Computed values

Q: What does r2SCAN + spin-orbit coupling + Boltzmann transport with a constant mean free path give for D023-ZrGa$_{3}$ (r2SCAN lattice parameters and atomic positions) (remark: not checked against measurements)?
A: The transverse orbital magnetoresistance Δρ/ρ (averaged over three axes, with field times mean free path at 100 T nm) is 1.2 %, the transverse orbital magnetoresistance Δρ/ρ (averaged over three axes, with field times mean free path at 1000 T nm) is 40 %, the longitudinal orbital magnetoresistance Δρ/ρ (averaged over three axes, with field times mean free path at 100 T nm) is 0.77 % and the longitudinal orbital magnetoresistance Δρ/ρ (averaged over three axes, with field times mean free path at 1000 T nm) is 22 %.

Task: estimate the PBEsol + Boltzmann transport with a constant mean free path result for YNi2P2 [I4/mmm] (r2SCAN structure) (remark: not checked against measurements).
Answer: transverse orbital magnetoresistance Δρ/ρ (averaged over three axes, with field times mean free path at 100 T nm) 0.67 %, transverse orbital magnetoresistance Δρ/ρ (averaged over three axes, with field times mean free path at 1000 T nm) 19 %, longitudinal orbital magnetoresistance Δρ/ρ (averaged over three axes, with field times mean free path at 100 T nm) 0.52 % and longitudinal orbital magnetoresistance Δρ/ρ (averaged over three axes, with field times mean free path at 1000 T nm) 15 %